DFT results

formula; system; functional; remark; result
(0001)-oriented β-Si3N4 with 6.0 NH2 and 6.0 NH surface species per nm²; band of the antisymmetric Si-O stretch of O bonded to C and Si (one mode per cell) at the reacting site after the step N-H* + SiPh(OMe)3 → N-SiPh(OMe)2* + MeOH, 1.5 nm² supercell; PBEsol; "not checked against measurements; the product may have lower forms; rough, from few k-points"; infrared intensity (per cell, summed over both in-plane directions) 210 km/mol
hydroxylated (101) face of α-cristobalite SiO2 with 4.9 OH nm⁻² present as single silanols; band of the umbrella of CH3 bonded to N (4 modes per cell) at the reacting site after the step O-SiMe3* + SiH(NMe2)3 → O-SiH(NMe2)2* + SiMe3(NMe2) (earlier: SiMe3(NMe2) binds at O-H and loses NMe2 as HNMe2), 1.6 nm² supercell; PBEsol; "not checked against measurements; the product may have lower forms"; infrared intensity (per cell, field normal to the surface) 1.4 km/mol
otherwise H-terminated Si(111); band of the Si-H stretch of SiH bonded to three Si (2 modes per cell) at the reacting site after the step SiHCl3(g) → SiHCl2* + Cl* (at two neighbouring top atoms (bare Si and bare Si)), 1.2 nm² supercell; PBEsol; "not checked against measurements; the product may have lower forms; rough, from few k-points"; infrared intensity (per cell, summed over both in-plane directions) 2.2 km/mol